First-principles data

r²SCAN run on LaMoO4Cl (C2/m) finished: distance to the next valence band = 0.18 eV
r²SCAN run on KAg3F4 (Pm-3n) finished: distance to the next valence band = 0.00 eV
r²SCAN+rVV10 run on C10H6N2O4S2 (#14) finished: distance to the next valence band = 0.00 eV
r²SCAN+rVV10 run on K4CdAs2 (#166) finished: distance to the next valence band = 0.00 eV